First-principles data

rhombohedral Ni2Cu4Al (R3m, #160), biaxially strained by -2.4% in the (0001) plane by r2SCAN (remark: doubtful) → spin polarisation near the Fermi level -36.87 %
hexagonal EuCu2Al3 (P6/mmm, #191) by r2SCAN → spin polarisation near the Fermi level 73.78 %, largest spin moment on one atom 6.405 μB
hexagonal Mn6NiBi2 (P-62m, #189), (10-10) plane strained biaxially by -3%, remaining dimensions unchanged by r2SCAN (remark: doubtful) → spin polarisation near the Fermi level 17.43 %
rhombohedral Co3Ni3Sn2 (R3m, #160) by PBEsol → spin polarisation near the Fermi level -62.93 %, largest spin moment on one atom 1.516 μB